With HSE06+D3(BJ), we obtain for C12H16CdN2O8 (C2/m) (remark: doubtful) a hole mass (harmonic mean over directions) of 3.934 m_e.
With SCAN+rVV10, we obtain for FScSe (C2/m) a hole mass (harmonic mean over directions) of 0.729 m_e.
With PBEsol, we obtain for In2GaAlN4 (indium gallium aluminum nitride) (Imm2) (biaxial ε_∥ = -1%, (001) plane) a hole mass (harmonic mean over directions) of 0.709 m_e, an energy relative to the unstrained cell of 1.445 meV/atom and a mean in-plane stress, positive in tension of -1.682 GPa.
Calculations on PbS2Se2Zn3 (Cmm2) with PBEsol+D3(BJ) (remark: doubtful: it relaxed to a cell whose proportions differ from the given one's by over 8%) yield a hole mass (harmonic mean over directions) of 0.729 m_e, a shear modulus (Hill average) of 17.04 GPa, a Young's modulus (Hill average) of 46.40 GPa, a Poisson's ratio (Hill average) of 0.362 and a longitudinal speed of sound in a polycrystal of 3.660 km/s.
Calculations on C18H24N2O4 (P-1) with LDA yield a hole mass (harmonic mean over directions) of 1.534 m_e.
With LDA+U, we obtain for sodium hexafluorohafnate (P-31m) (remark: doubtful) a hole mass (harmonic mean over directions) of 6.022 m_e.
With r²SCAN, we obtain for BaPbCl4 (barium lead chloride) (P4/mmm) a hole mass (harmonic mean over directions) of 1.507 m_e, a shear modulus (Hill average) of 12.21 GPa, a Young's modulus (Hill average) of 33.03 GPa, an elastic constant C11 of 53.90 GPa and an elastic constant C12 of 33.79 GPa.
Calculations on NaLi3ZrSe2S2 (Cmm2) with PBEsol (remark: doubtful) yield a hole mass (harmonic mean over directions) of 1.770 m_e.
Calculations on Mn3MoO6 (manganese molybdenum oxide) (R-3) with TASK yield a hole mass (harmonic mean over directions) of 1.644 m_e, a largest spin moment on one atom of 4.525 μB and a median energy of the optical transitions of 1.486 eV.
With rVV10, we obtain for CdNi2Br6 (cadmium nickel bromide) (P-31m) (remark: doubtful) a hole mass (harmonic mean over directions) of 0.943 m_e.
Calculations on tetragonal bismuth oxybromide (P4/nmm) (biaxial ε_∥ = -1.5%, (001) plane) with r²SCAN+D3(BJ) yield a hole mass (harmonic mean over directions) of 0.965 m_e, a median energy of the optical transitions of 6.026 eV, an energy relative to the unstrained cell of 4.635 meV/atom and a mean in-plane stress, positive in tension of -2.336 GPa.
With PBEsol, we obtain for C10H34N4Rb2O22P4 (P-1) (remark: doubtful) a hole mass (harmonic mean over directions) of 6.693 m_e.
Calculations on CdS7SeZn7 (P3m1) with r²SCAN yield a hole mass (harmonic mean over directions) of 0.502 m_e and a median energy of the optical transitions of 6.584 eV.
With rVV10, we obtain for C3H5N9 (P-1) (under 3 GPa) (remark: doubtful) a hole mass (harmonic mean over directions) of 4.530 m_e.
Calculations on Mg2PbSe2Te (P3m1) with LDA yield a hole mass (harmonic mean over directions) of 0.306 m_e.
Calculations on C28H14S2 (P-1) with vdW-DF3-opt1 yield a hole mass (harmonic mean over directions) of 2.405 m_e.